DFT results

When Hf3Ru4Ga intermetallic (space group Pmmm, no. 47) is calculated with r2SCAN, the EFG Vzz (Ga) is 2.93 ×10²¹ V/m², the electric field gradient asymmetry η at the gallium nucleus is 0.22, the abs(CQ) for Ga is 12.1 MHz and the Ga NQR frequency ν_NQR (highest line) is 6.10 MHz.
We ran r2SCAN on LiAcSiO4 (space group Pnma, no. 62) and found that its EFG Vzz (Si) is -1.12 ×10²¹ V/m² and its electric field gradient asymmetry η at the silicon nucleus is 0.96.
When the barium strontium oxide BaSrO2 (space group P4/mmm, no. 123) is calculated with r2SCAN, the EFG Vzz (Ba) is 0.089 ×10²¹ V/m², the electric field gradient asymmetry η at the barium nucleus is 0.00, the abs(CQ) for Ba is 0.508 MHz, the Ba NQR frequency ν_NQR (highest line) is 0.254 MHz, the EFG Vzz (Sr) is -0.171 ×10²¹ V/m² and the electric field gradient asymmetry η at the strontium nucleus is 0.00.
We ran r2SCAN on CaZrIrO6 (space group P-31c) and found that its EFG Vzz (Ca) is -0.43 ×10²¹ V/m², its electric field gradient asymmetry η at the calcium nucleus is 0.22, its abs(CQ) for Ca is 0.420 MHz, its Ca NQR frequency ν_NQR (highest line) is 0.090 MHz, its EFG Vzz (Zr) is 6.33 ×10²¹ V/m² and its electric field gradient asymmetry η at the zirconium nucleus is 0.02.
We ran r2SCAN on SrCa11 intermetallic (space group P4/mmm, no. 123) and found that its EFG Vzz (Sr) is 0.22 ×10²¹ V/m², its electric field gradient asymmetry η at the strontium nucleus is 0.00, its abs(CQ) for Sr is 1.66 MHz and its Sr NQR frequency ν_NQR (highest line) is 0.276 MHz.
When the rubidium copper cadmium selenide RbCuCdSe2 (space group Cmme, no. 67) is calculated with r²SCAN+rVV10, the EFG Vzz (Rb) is 1.83 ×10²¹ V/m², the electric field gradient asymmetry η at the rubidium nucleus is 0.47, the abs(CQ) for Rb is 5.92 MHz, the Rb NQR frequency ν_NQR (highest line) is 3.07 MHz, the EFG Vzz (Cu) is -9.79 ×10²¹ V/m² and the electric field gradient asymmetry η at the copper nucleus is 0.36.
We ran r2SCAN on the tungsten aluminum germanide WAl6Ge (space group Pm-3, no. 200) and found that its EFG Vzz (W) is 0.00 ×10²¹ V/m², its EFG Vzz (Al) is 4.07 ×10²¹ V/m², its electric field gradient asymmetry η at the aluminum nucleus is 0.18, its abs(CQ) for Al is 14.4 MHz, its Al NQR frequency ν_NQR (highest line) is 4.30 MHz and its EFG Vzz (Ge) is 0.00 ×10²¹ V/m².
When Co3RhPd intermetallic (space group Cmcm, no. 63) is calculated with r2SCAN, the EFG Vzz (Rh) is 1.97 ×10²¹ V/m², the electric field gradient asymmetry η at the rhodium nucleus is 0.73, the EFG Vzz (Pd) is -2.76 ×10²¹ V/m², the electric field gradient asymmetry η at the palladium nucleus is 0.46, the abs(CQ) for Pd is 44.1 MHz and the Pd NQR frequency ν_NQR (highest line) is 12.7 MHz.
We ran r²SCAN+U on GaMoO4 (space group I41md) and found that its EFG Vzz (Ga) is 2.07 ×10²¹ V/m², its electric field gradient asymmetry η at the gallium nucleus is 0.06, its abs(CQ) for Ga is 8.57 MHz, its Ga NQR frequency ν_NQR (highest line) is 4.29 MHz, its EFG Vzz (Mo) is 5.81 ×10²¹ V/m² and its electric field gradient asymmetry η at the molybdenum nucleus is 0.32.
We ran r²SCAN+rVV10 on Pb3HgI6Br2 (space group C2/m, no. 12) and found that its EFG Vzz (Br) is -17.5 ×10²¹ V/m², its electric field gradient asymmetry η at the bromine nucleus is 0.71, its abs(CQ) for Br is 130 MHz and its Br NQR frequency ν_NQR (highest line) is 70.5 MHz.
When Ti2RhPdCu2Al2 (space group P-4m2, no. 115) is calculated with r2SCAN, the EFG Vzz (Pd) is -0.38 ×10²¹ V/m², the electric field gradient asymmetry η at the palladium nucleus is 0.00, the abs(CQ) for Pd is 6.06 MHz, the Pd NQR frequency ν_NQR (highest line) is 1.82 MHz, the EFG Vzz (Al) is -0.27 ×10²¹ V/m² and the electric field gradient asymmetry η at the aluminum nucleus is 0.84.
We ran r2SCAN on Y3Cu4Ge2Si2 (space group Immm) and found that its EFG Vzz (Cu) is -2.13 ×10²¹ V/m², its electric field gradient asymmetry η at the copper nucleus is 0.46, its abs(CQ) for Cu is 11.4 MHz, its Cu NQR frequency ν_NQR (highest line) is 5.88 MHz, its EFG Vzz (Ge) is 7.51 ×10²¹ V/m² and its electric field gradient asymmetry η at the germanium nucleus is 0.65.
We ran r2SCAN on the copper nickel selenide CuNiSe4 (space group P2_1/c, no. 14) and found that its EFG Vzz (Cu) is -0.68 ×10²¹ V/m², its electric field gradient asymmetry η at the copper nucleus is 0.95, its abs(CQ) for Cu is 3.64 MHz, its Cu NQR frequency ν_NQR (highest line) is 2.08 MHz, its EFG Vzz (Ni) is -0.86 ×10²¹ V/m² and its electric field gradient asymmetry η at the nickel nucleus is 0.50.
When Fr2H2Po (space group C2/c, no. 15) is calculated with r²SCAN+rVV10, the EFG Vzz (Po) is -1.54 ×10²¹ V/m² and the electric field gradient asymmetry η at the polonium nucleus is 0.23.
We ran r2SCAN on KRaSiO3(OH) (space group P2_1, no. 4) and found that its EFG Vzz (H) is 2.69 ×10²¹ V/m², its electric field gradient asymmetry η at the hydrogen nucleus is 0.08, its abs(CQ) for H is 0.186 MHz, its H NQR frequency ν_NQR (highest line) is 0.143 MHz, its EFG Vzz (Si) is 3.86 ×10²¹ V/m² and its electric field gradient asymmetry η at the silicon nucleus is 0.37.
We ran r2SCAN on EuAlB3O7 (space group Cmme) and found that its EFG Vzz (Eu) is 21.2 ×10²¹ V/m², its electric field gradient asymmetry η at the europium nucleus is 0.54, its abs(CQ) for Eu is 462 MHz, its Eu NQR frequency ν_NQR (highest line) is 132 MHz, its EFG Vzz (Al) is -4.13 ×10²¹ V/m² and its electric field gradient asymmetry η at the aluminum nucleus is 0.44.
When the rubidium bismuth neptunium selenide Rb2BiNpSe4 (space group P2/m, no. 10) is calculated with r²SCAN+rVV10, the EFG Vzz (Bi) is -6.42 ×10²¹ V/m², the electric field gradient asymmetry η at the bismuth nucleus is 0.95, the abs(CQ) for Bi is 65.6 MHz and the Bi NQR frequency ν_NQR (highest line) is 10.1 MHz.
When the potassium sodium fluoride K4NaF6 (space group R-3c, no. 167) is calculated with r2SCAN, the EFG Vzz (Na) is -0.13 ×10²¹ V/m², the electric field gradient asymmetry η at the sodium nucleus is 0.00, the abs(CQ) for Na is 0.328 MHz, the Na NQR frequency ν_NQR (highest line) is 0.164 MHz, the EFG Vzz (F) is 7.31 ×10²¹ V/m² and the electric field gradient asymmetry η at the fluorine nucleus is 0.08.
We ran r2SCAN on Ti5Rh6Sn intermetallic (space group Immm, no. 71) and found that its EFG Vzz (Sn) is 3.94 ×10²¹ V/m² and its electric field gradient asymmetry η at the tin nucleus is 0.77.
When aluminogermanate sodalite Li4Al3Ge3O12Cl is calculated with r2SCAN, the EFG Vzz (Li) is 0.025 ×10²¹ V/m², the electric field gradient asymmetry η at the lithium nucleus is 0.00, the abs(CQ) for Li is 0.024 MHz, the Li NQR frequency ν_NQR (highest line) is 0.012 MHz, the EFG Vzz (Al) is 0.00 ×10²¹ V/m² and the EFG Vzz (Ge) is 0.41 ×10²¹ V/m².
We ran r2SCAN on the sodium gold silicide Na2Au2Si (space group C2/c, no. 15) and found that its EFG Vzz (Na) is 1.06 ×10²¹ V/m², its electric field gradient asymmetry η at the sodium nucleus is 0.94, its abs(CQ) for Na is 2.66 MHz, its Na NQR frequency ν_NQR (highest line) is 1.52 MHz, its EFG Vzz (Si) is -0.91 ×10²¹ V/m² and its electric field gradient asymmetry η at the silicon nucleus is 0.79.
When KBi(IO3)3(OH) (space group P-1) is calculated with r2SCAN, the EFG Vzz (K) is -1.55 ×10²¹ V/m², the electric field gradient asymmetry η at the potassium nucleus is 0.51, the abs(CQ) for K is 2.27 MHz, the K NQR frequency ν_NQR (highest line) is 1.18 MHz, the EFG Vzz (Bi) is -47.9 ×10²¹ V/m² and the electric field gradient asymmetry η at the bismuth nucleus is 0.06.
When Sr3RhGa3 (space group C2/m) is calculated with r2SCAN, the EFG Vzz (Rh) is -2.53 ×10²¹ V/m² and the electric field gradient asymmetry η at the rhodium nucleus is 0.89.
When CrMn3Ir12 intermetallic (space group P4/mmm, no. 123) is calculated with r2SCAN, the EFG Vzz (Cr) is -0.41 ×10²¹ V/m², the electric field gradient asymmetry η at the chromium nucleus is 0.00, the abs(CQ) for Cr is 1.48 MHz and the Cr NQR frequency ν_NQR (highest line) is 0.742 MHz.
We ran r2SCAN on Mn2TaGa intermetallic (space group P4/mmm, no. 123) and found that its EFG Vzz (Mn) is -1.50 ×10²¹ V/m², its electric field gradient asymmetry η at the manganese nucleus is 0.00, its abs(CQ) for Mn is 11.9 MHz, its Mn NQR frequency ν_NQR (highest line) is 3.58 MHz, its EFG Vzz (Ta) is 13.2 ×10²¹ V/m² and its electric field gradient asymmetry η at the tantalum nucleus is 0.00.
When C6H5Cl2NO (space group P21/c) is calculated with r²SCAN+rVV10, the EFG Vzz (O) is -14.4 ×10²¹ V/m², the electric field gradient asymmetry η at the oxygen nucleus is 0.26, the abs(CQ) for O is 8.93 MHz, the O NQR frequency ν_NQR (highest line) is 2.64 MHz, the EFG Vzz (N) is 1.87 ×10²¹ V/m² and the electric field gradient asymmetry η at the nitrogen nucleus is 0.18.
When the zirconium titanium indium nitride Zr2Ti4In3N3 (space group C2/c, no. 15) is calculated with r2SCAN, the EFG Vzz (Zr) is 3.70 ×10²¹ V/m², the electric field gradient asymmetry η at the zirconium nucleus is 0.27, the abs(CQ) for Zr is 15.8 MHz and the Zr NQR frequency ν_NQR (highest line) is 4.66 MHz.
We ran r2SCAN on SrMg3Pd2 intermetallic (space group P6/mmm, no. 191) and found that its EFG Vzz (Sr) is 6.79 ×10²¹ V/m², its electric field gradient asymmetry η at the strontium nucleus is 0.00, its abs(CQ) for Sr is 50.1 MHz, its Sr NQR frequency ν_NQR (highest line) is 8.35 MHz, its EFG Vzz (Mg) is 2.12 ×10²¹ V/m² and its electric field gradient asymmetry η at the magnesium nucleus is 0.01.
We ran r2SCAN on YBiGeO5 (space group Pbca, no. 61) and found that its EFG Vzz (Y) is -3.77 ×10²¹ V/m², its electric field gradient asymmetry η at the yttrium nucleus is 0.52, its EFG Vzz (Bi) is -51.9 ×10²¹ V/m², its electric field gradient asymmetry η at the bismuth nucleus is 0.13, its abs(CQ) for Bi is 530 MHz and its Bi NQR frequency ν_NQR (highest line) is 88.2 MHz.
When the tin bismuth arsenide SnBiAs2 (space group R-3m, no. 166) is calculated with r²SCAN+rVV10, the EFG Vzz (As) is 0.76 ×10²¹ V/m², the electric field gradient asymmetry η at the arsenic nucleus is 0.00, the abs(CQ) for As is 5.68 MHz and the As NQR frequency ν_NQR (highest line) is 2.84 MHz.
We ran r2SCAN on LuYN2 (space group R-3m) and found that its EFG Vzz (Lu) is 1.98 ×10²¹ V/m², its electric field gradient asymmetry η at the lutetium nucleus is 0.00, its abs(CQ) for Lu is 167 MHz, its Lu NQR frequency ν_NQR (highest line) is 35.7 MHz, its EFG Vzz (Y) is -0.98 ×10²¹ V/m² and its electric field gradient asymmetry η at the yttrium nucleus is 0.00.
We ran r²SCAN+rVV10 on Ga2CrTe4 (space group P-3m1) and found that its EFG Vzz (Ga) is -2.99 ×10²¹ V/m², its electric field gradient asymmetry η at the gallium nucleus is 0.00, its abs(CQ) for Ga is 12.4 MHz, its Ga NQR frequency ν_NQR (highest line) is 6.19 MHz, its EFG Vzz (Cr) is 0.34 ×10²¹ V/m² and its electric field gradient asymmetry η at the chromium nucleus is 0.00.